Computed values

Formula	Symmetry	Theory	Result
Ba2SrO3(103) surface	Immm	r²SCAN	VBM depth below vacuum 3.21 eV
orthorhombic perovskite thulium nickelate	-	r²SCAN	E_f -2.59 eV atom⁻¹
N16PoS15F48	Cm	HSE06+D3	calculated electronic band gap 2.52 eV
Zn2MnTa2O8	C2/c	HSE06	magnetic moment 0.00 μB/atom